1. α-cristobalite SiO2(101) surface with 4.9 single silanol groups per nm², N atom (in a molecule with no bond to the surface; bonded to C and N; accepting an H bond from O) of intact adsorbed 1,2,4-triazole, θ = 0.61 nm⁻²: r²SCAN+rVV10 N-C bond distance 1.32 Å, interatomic distance between bonded N atoms 1.35 Å, accepted H-bond length (H···acceptor, O donor) 1.82 Å, height above the topmost non-hydrogen atom of the adsorbate-free surface 1.5 Å